| Compound | Case | Functional | Remark | Nuclear quadrupole coupling constant C_Q of ⁶⁷Zn [MHz] | EFG asymmetry parameter η |
|---|---|---|---|---|---|
| non-crystalline InGaZnO4 | Zn atom (with a share of the trapped electrons; neighbours O at 2.05, 2.16, 2.17 and 2.24 Å; nearest metal Ga at 2.58 Å; 1.93 Å from the defect) at an O vacancy (charge 0; the missing O was bonded to 2 Ga and 1 Zn; nearest metals Ga at 1.3 Å, Zn at 1.9 Å, Ga at 2.5 Å, Ga at 3.1 Å and Zn at 3.4 Å) | DFT (r2SCAN) | such values missed their lab check; a learned potential made the glass | -13.9 | 0.79 |